1. cubic Al (space group Fm-3m), decohesion at a (111) layer of tellurium atoms substituting for aluminum, 1 Te per 4 primitive in-plane unit cells (planar density 3.63 × 10¹⁴ cm⁻²), electrically neutral cell, fracture plane between layers initially 2.30 Å apart: RPBE on rescaled r2SCAN geometries (remark: not checked against measurements; the guests' form in the crystal is probably only metastable) relaxed work of separation (both faces together) 0.275 J/m²
2. cubic Cu (space group Fm-3m), decohesion at a (111) layer of iridium atoms substituting for copper, 1 Ir per 4 primitive in-plane unit cells (planar density 4.52 × 10¹⁴ cm⁻²), electrically neutral cell, fracture plane between layers initially 2.06 Å apart: r2SCAN meta-GGA (remark: not checked against measurements) relaxed work of separation (both faces together) 3.34 J/m²